Simulation summary

At the HSE06 level, a Si dangling bond (backed by two Si and one Ge, a centre of the Pb family) near the interface of SiO2 on Si0.5Ge0.5(001) strained to Si (0.9 Å into the Si0.5Ge0.5 from interface 1, total charge 0, reaction: Si-H + HF → Si-F + H2) (remark: one path at one site in one model; the products have a lower arrangement; not checked against measurements) shows a reverse barrier of 1.95 eV and a total-energy change from initial to final state of -0.34 eV. At the r2SCAN level, an O atom (bonded to 2 Ga and 1 Zn; 3.68 Å from the defect) at interstitial H (charge -1; as a hydroxyl; nearest metals Zn at 2.3 Å, Zn at 2.4 Å, Zn at 2.4 Å, Zn at 2.7 Å and Ga at 2.9 Å) in amorphous Ga-Zn mixed oxide with a molar Ga-to-Zn ratio of 1:2 (remark: not checked against measurements; a learned potential made the glass; it may ionize in a larger cell; metals trap two of the electrons, and in HSE06 such forms are almost never as stable as charge +1; includes a lasting rearrangement of the glass; without the cell's charged background, about 0.2 eV higher per unit of positive charge; with the core hole its sign may differ) shows an initial-state oxygen 1s core-electron binding energy minus its mean value in the film without defects of -0.04 eV and an initial-state O 1s core-level shift (CLS) from the same atom's binding energy in the pristine structure of -0.07 eV. According to RPBE, an individual W adatom at the Al(111) B-step with triangular microfacets (remark: the same calculation in r2SCAN+rVV10 missed its lab check on metal adatoms; the adatom is metastable, as it's lower once it enters or rearranges the surface; the adatom is partly embedded, or the surface buckles under it) has an adatom binding energy at the foot of the step, relative to the free atom (negative if bound) of -5.306 eV. According to HSE06, C on N's site next to a vacancy of N in β-Si3N4 [P63/m] (on the N site with 3 Si neighbours at a mean 1.73 Å and the N site with 3 Si neighbours at a mean 1.74 Å, net spin 0 μB at charge +2 and 1 μB at charge +1, in a metastable form at charge +1) (remark: one charge is never the lowest (negative U)) has a charge-state transition level (2+/+) referenced to the VBM of 1.46 eV and a charge-state transition level (2+/+) under the CBM of 4.31 eV. According to rev-vdW-DF2, a stack of α-In2Se3-type In2S3 (fourfold side down), α-In2Se3-type In2S3 (fourfold side up) and α-In2Se3-type In2S3 (fourfold side down) (bottom to top) in AbBcA BcAaB AbBcA stacking (stacking notation starts at the bottom, capitals mark anions) (remark: not checked against measurements; this method probably binds layers somewhat too strongly) has an interlayer E$_{bind}$ (per interface) of 16.25 meV/Å^2. At the r2SCAN on r2SCAN+rVV10 geometries level, a C atom (in C4H11NSi; bonded to 3 H and C; 1.7 Å above the adsorbate-free surface's top heavy atom) of reacted SiH3(NEt2) (split into C4H11NSi (on O and Ru) and 2 × H (on Ru)) on (2×2)-O/Ru(0001) (0.25 ML, hcp hollow) (θ = 0.99 nm⁻²) (remark: other products may be lower) shows a ground-state QTAIM charge of C of 0.08 e, a final-state Bader charge of C, including the core-hole charge of -1.10 e and a screening electrons gained by the adsorbate with the core hole (Bader count, which overstates charge transfer) of 0.45. According to RPBE//r2SCAN+rVV10, the reaction AlBr2* + F* + HBr(g) → AlBr3* + HF(g) at a top Al atom (originally bonded to 5 F) on α-AlF$_3$ (11-20) surface (1.39 nm² surface cell) (remark: not checked against measurements; a state may be metastable) has a reaction energy ΔE for taking up the ligand of 0.76 eV. At the HSE06 level, a K interstitial next to a C atom occupying a Si lattice site ($\mathrm{K_{i}}$–$\mathrm{C_{Si}}$) in alpha-quartz SiO$_2$ [P3$_2$21] (charge 0, spin 1/2, about C1 symmetry, nucleus: O with 1 C at 1.38 Å, 1 Si at 1.64 Å and 1 K at 2.80 Å, 1.38 Å from the atom with the most spin) shows a smallest-magnitude principal value of the ¹⁷O hyperfine tensor of 6.83 MHz, an intermediate-magnitude principal value of the ¹⁷O hyperfine tensor of 7.20 MHz, a ¹⁷O principal hyperfine coupling constant (largest in magnitude) of -43.3 MHz and a core-polarization contribution to the ¹⁷O isotropic hyperfine coupling constant of 12.2 MHz. At the r2SCAN level, an O atom (bonded to 3 Ga; 3.13 Å from the defect) at an O vacancy (charge 0; the missing O was bonded to 3 Ga; nearest metals Ga at 1.5 Å, Ga at 2.0 Å, Ga at 2.1 Å, In at 3.5 Å and Ga at 3.7 Å) in amorphous In-Ga mixed oxide with a molar In-to-Ga ratio of 1:5 (remark: such values missed their lab check; a learned potential made the glass) shows a C_Q (e²qQ/h) of ¹⁷O of 5.43 MHz and an EFG asymmetry parameter η of 0.68. At the HSE06+D3(BJ)//r2SCAN+rVV10 level, an adsorbed nickel cluster of 6 atoms on single-layer MoTe$_2$ (lowest-energy geometry found, no chemical reaction with the support) (remark: the same calculation in r2SCAN+rVV10 missed its lab check; an atom lies within the surface; rests on an intact structure that is metastable against reacting with the surface) shows an average energy per atom needed to remove all atoms of the cluster from the surface to vacuum as free atoms of 2.56 eV and a fragmentation energy into adsorbed clusters of 4 and 2 atoms of -1.63 eV. According to LAK + defect scattering theory, interstitial N next to a vacancy of Al in Al8Mo3 [C2/m] (vacancy on the 4i Al site whose nearest neighbor is Mo at 2.55 Å, cell with β = 101°) (remark: not checked against measurements; only the initial slope, as a whole at.% may add far less) has a Tr(Δρ$_0$)/(3c) (c → 0) of 147 μΩ cm per at.%. At the HSE06 level, a Cr atom occupying an Al lattice site (CrAl) in 2H-AlN (charge 0, spin 3/2, about Cs symmetry, nucleus: Al with 4 N at 1.88 to 1.90 Å, 3.13 Å from the atom with the most spin, mean of 2 alike) shows a ²⁷Al quadrupolar coupling constant of 1.48 MHz, an EFG asymmetry parameter η of 0.88, a net unpaired spin inside the atomic Voronoi polyhedron of 0.010 electrons, an atomic s spin population ρ$_s$ (PAW sphere) of 0.003 electrons, a l = 1 component of the spin population in the atom's PAW sphere of 0.004 electrons and a d-projected spin magnetization within the atom's PAW sphere of 0.002 electrons. At the ωB97M-V//r2SCAN+rVV10 level, the reaction Ti* + 4 F* + 2 Ga(NMe2)3(g) → Ti vacancy + TiF2(NMe2)2(g) + 2 GaF(NMe2)2(g) at a top Ti atom (originally bonded to 4 O and 2 F) on anatase TiO$_2$(101) after fluorination to 10.3 F nm⁻² (1.16 nm² surface cell) (remark: r2SCAN+rVV10 missed its lab check on which materials etch) shows a net reaction energy per atom removed of 3.97 eV. According to DD-RSH-CAM, Er on Al's site in YAG (Y3Al5O12) [Ia-3d] (on the 16a site with 6 O neighbours at a mean 1.92 Å) (remark: this charge state isn't settled) has a r$_{min}$(Er–O), charge state q = +2 of 2.07 Å, a displacement of Er from the lattice site in charge state +2 of 0.35 Å, a r$_{min}$(Er–O), charge state q = +1 of 2.17 Å, a displacement of Er from the lattice site in charge state +1 of 0.06 Å, a r$_{min}$(Er–O), charge state q = 0 of 2.19 Å and a displacement of Er from the lattice site in charge state 0 of 0.00 Å. At the PBEsol level, GaSb (gallium antimonide) [F-43m] (under (111)[11-2] shear, all other stress components relaxed) (remark: not checked against measurements) shows a critical engineering shear strain at the stress peak of 24.5 %. At the HSE06 level, a Si dangling bond (backed by two Si and one Ge, a model of the Pb1 centre) near the interface of SiO$_2$ on pseudomorphic Si$_{0.75}$Ge$_{0.25}$(001) with the in-plane lattice constant of Si (1.0 Å into the Si0.75Ge0.25 from interface 1, total charge 0, reaction: Si• + H2S → Si-SH + H) (remark: one path at one site in one model; the bonds that change differ from those named; an end point may not be fully relaxed; not checked against measurements) shows a forward activation energy of 1.63 eV, a reverse barrier of 0.15 eV and a total-energy change from initial to final state of 1.48 eV. At the optB86b-vdW on r2SCAN geometries level, a Rh atom occupying a Ta lattice site (RhTa) in TaN (tantalum nitride) [P-6m2] (remark: not checked against measurements) shows a defect formation energy of dissolved Rh, chemical potentials fixed by bulk Rh and bulk Ta of 3.62 eV. At the ωB97X-D3(BJ) level, the exit-channel complex of the protolysis PtF$_6$(g) + HBr(g) → PtBrF$_5$(g) + HF(g) (triplet spin state) shows a d(H–F) for the bond formed by the reaction of 0.97 Å and a bond order (Mayer) of the H–F bond formed on going from reactants to products of 0.83. At the PBEsol ΔSCF on r2SCAN+rVV10 geometries level, a surface Ir atom (bonded to 9 Ir, and to N of the adsorbate; 0.1 Å above the adsorbate-free surface's top heavy atom) beside intact adsorbed MeNH2 on bare Ir(111) (coverage 0.98 per nm²) (remark: its lab check passed, but had no case like this) shows an Ir 4f7/2 binding energy (referenced to the Fermi level, calibrated to one measured line) of 60.73 eV and a binding energy offset of the iridium 4f7/2 photoemission peak from the substrate's own peak of -0.08 eV. At the harmonic transition-state theory on optB88-vdW//rev-vdW-DF2 level, the reaction SiHCl3* → SiCl3* + H* on Si-terminated NiSi2(111) precovered with 7.8 CO per nm² (1.15 nm² cell) (remark: the same calculation in rev-vdW-DF2 missed its lab check on clean surfaces' barriers; the surface itself rearranges; the layer rearranges into a lower form than its reference; the layer has a lower arrangement that the search missed; counts from the reactant's rearranged layer; the top may be too high, as its layer is in a higher form than the reactant's; the layer is metastable; only an estimate, as no saddle converged; may be too fast, as any rise to the separated fragments isn't counted) shows a 200 °C forward rate constant, log10(k/s⁻¹) of -10.8, a 300 °C forward rate constant, log10(k/s⁻¹) of -6.9 and a 400 °C forward rate constant, log10(k/s⁻¹) of -4.1. At the r2SCAN+rVV10 level, a Mo atom occupying a Sb lattice site (MoSb) in orthorhombic Sb$_2$S$_3$ (4c site, 5-fold coordinated by sulfur, average site–S distance 2.70 Å) shows a r$_{min}$(Mo–S), charge state q = +3 of 2.29 Å, a displacement of Mo from the lattice site in charge state +3 of 0.24 Å, a r$_{min}$(Mo–S), charge state q = +2 of 2.31 Å, a displacement of Mo from the lattice site in charge state +2 of 0.25 Å, a r$_{min}$(Mo–S), charge state q = +1 of 2.42 Å and a displacement of Mo from the lattice site in charge state +1 of 0.32 Å. At the rev-vdW-DF2 level, a bilayer of α-In2Se3-type Al2Te3 (fourfold side down) on α-In2Se3-type Al2Te3 (fourfold side up) sliding from AcBbA BaAcB to AcBbA CbBaC stacking (stacking notation starts at the bottom, capitals mark anions) (remark: not checked against measurements; sensitive to the choice of valence shells; a change to the β form may be easier than sliding) shows a sliding barrier (out of AcBbA CbBaC stacking) of 22.74 meV per unit cell, a sliding barrier per area (out of AcBbA CbBaC stacking) of 1.567 meV/Å² and a sliding barrier (out of AcBbA BaAcB stacking) of 16.48 meV per unit cell. According to HSE06, a S atom occupying an As lattice site next to a N atom occupying an As lattice site (SAs–NAs) in zinc-blende GaAs (charge 0, spin 1/2, about Cs symmetry, nucleus: Ga with 4 As at 2.45 to 2.47 Å, 4.36 Å from the atom with the most spin, mean of 2 alike) (remark: this charge is never the stable one; probably depends on the cell's size; the isotropic part lacks core polarization) has a ⁶⁹Ga isotropic hyperfine coupling of 89.3 MHz and an axial hyperfine coupling constant b of ⁶⁹Ga (with A∥ = a + 2b) of 2.78 MHz. According to PBEsol, the open ledge with line direction [11-2] on the (111)-oriented surface of CoSi$_2$ (cobalt silicide) (unreconstructed fluorite, (597) vicinal surface with 13.2 Å terraces ending in a whole Si-Co-Si sandwich, step one sandwich high, the third lowest-energy edge configuration from PBEsol at chemical potentials set midway, least-coordinated atom Co with 4 neighbours, 1 Si atom per period short of stoichiometry, averaged over Si with 7 neighbours up to 2.76 Å) has an outward displacement from the bulk position normal to the vicinal surface of -0.05 Å and an average bond length change relative to bulk of -1.1 %.